Simulation summary

Formula; Space group; System; Method; Ionization energy [eV]
Ge2PtS2Te2; C2/m; 2D sheet, 2 layers; BEEF-vdW; 5.9
Mg2C3; C2/m; (010) surface, 11.6 Å film; N12; 3.9
KGdS2(11-20) surface; R-3m; 6.1 Å film; HSE06; 4.7
NaMoF6(001) surface; Fm-3m; 8.4 Å film; SOGGA; 5.3